First-principles data

formula & space group & case & method & result & experiment \\
\hline
TiSiC2 & P-4m2 & at 5 GPa & r²SCAN & lattice parameter a 3.163 Å; c 4.584 Å; D$_{calc}$ 3.620 g cm⁻³; average nearest-neighbor distance ⟨d$_{NN}$⟩ 1.925 Å; minimum first-shell distance around Si 1.896 Å; longest Si bond length in the first coordination shell 1.896 Å & - \\
AsIn$_{5}$Sb$_{4}$ & I$\bar{4}$m2 & - & r²SCAN & lattice parameter a 4.578 Å; c 32.28 Å; D$_{calc}$ 5.578 g cm⁻³; average nearest-neighbor distance ⟨d$_{NN}$⟩ 2.789 Å & - \\
Sc2AsSe & P4/mmm & - & r²SCAN & lattice parameter a 3.864 Å; c 5.458 Å; D$_{calc}$ 4.967 g cm⁻³; average nearest-neighbor distance ⟨d$_{NN}$⟩ 2.729 Å & - \\
GeLi$_{2}$Se$_{2}$Te & Imm2 & -1.5% biaxial strain parallel to (001) & r²SCAN & lattice parameter a 4.065 Å; lattice parameter b 12.10 Å; c 6.222 Å; D$_{calc}$ 4.037 g cm⁻³; average nearest-neighbor distance ⟨d$_{NN}$⟩ 2.434 Å; minimum first-shell distance around Te 2.653 Å & - \\
intermetallic MgYScPt$_{2}$ & I$\bar{4}$m2 & - & r²SCAN & lattice parameter a 4.126 Å; c 12.19 Å; D$_{calc}$ 8.776 g cm⁻³; average nearest-neighbor distance ⟨d$_{NN}$⟩ 2.777 Å & - \\
intermetallic RhPtCu$_{4}$ & P4/mmm & - & r²SCAN & lattice parameter a 2.729 Å; c 10.11 Å; D$_{calc}$ 12.17 g cm⁻³; average nearest-neighbor distance ⟨d$_{NN}$⟩ 2.522 Å & - \\
zinc-blende silicon carbide & - & +1% biaxial strain parallel to (111) & r²SCAN & lattice parameter a 4.382 Å; D$_{calc}$ 3.166 g cm⁻³; average nearest-neighbor distance ⟨d$_{NN}$⟩ 1.887 Å; minimum first-shell distance around Si 1.887 Å; longest Si bond length in the first coordination shell 1.901 Å; lattice strain perpendicular to the (111) planes -0.175 % & unstrained SiC (3C, F-43m): a = 4.36 Å (298 K); unstrained SiC (β, F-43m): density = 3.16 g/cm³ \\
MgTlBiCl$_{6}$ (magnesium thallium bismuth chloride) & P312 & +1.2% biaxial strain parallel to (11$\bar{2}$0) & r²SCAN & lattice parameter a 6.871 Å; c 7.027 Å; D$_{calc}$ 3.806 g cm⁻³; average nearest-neighbor distance ⟨d$_{NN}$⟩ 2.625 Å; minimum first-shell distance around Bi 2.721 Å; longest Bi bond length in the first coordination shell 2.734 Å & - \\